DFT results

| Crystal | Space group | Case | Method | Result |
|---|---|---|---|---|
| hexagonal Pd₂Si | No. 194 | at 6 GPa | DFT (r2SCAN) | DOS within ~0.2 eV of EF 0.417 states/eV per atom |
| WC-type MoN | - | - | DFT (PBEsol) | DOS within ~0.2 eV of EF 0.529 states/eV per atom; average Fermi velocity 6.434 10⁵ m/s |